DFT results

According to DFT (r2SCAN), YTaSiGe (Pc) (2 + 2 superlattice) has a mean distance from Si to its 2 nearest neighbours of 2.483 Å and a mean distance from Ge to its 2 nearest neighbours of 2.555 Å.